DFT results

crystal	system	theory	remark	result
anatase (titania)	N replacing O (N(O)), charge 0, spin 1/2, about C2v symmetry, nucleus: Ti with 5 O at 1.92 to 2.00 Å and 1 N at 1.98 Å, 1.98 Å from the atom with the most spin, mean of 2 alike	PBEsol on HSE06 geometries	this charge is never the stable one	isotropic ⁴⁷Ti hyperfine coupling a 3.00 MHz; axial ⁴⁷Ti hyperfine coupling b (A∥ = a + 2b) 0.20 MHz; quadrupole coupling eQVzz/h of ⁴⁷Ti 14.8 MHz; net spin on the atom (in its Voronoi cell) -0.017 electrons
tetragonal strontium titanium oxide	Cu replacing Ti (Cu(Ti)), charge -2, spin 1/2, about C1 symmetry, nucleus: Ti with 6 O at 1.80 to 2.06 Å, 3.86 Å from the atom with the most spin	PBEsol on HSE06 geometries	hardly checked against measurements for such a metal; some of the distortion may be the host's own	isotropic ⁴⁷Ti hyperfine coupling a -4.96 MHz; axial ⁴⁷Ti hyperfine coupling b (A∥ = a + 2b) -0.60 MHz